{"formula": "hexagonal Zr₅NiAs₃", "sg": "P6₃/mcm", "xc": "r2SCAN meta-GGA", "real dielectric function ε_1(633 nm)": 2.8, "ε_2 at 633 nm": 20}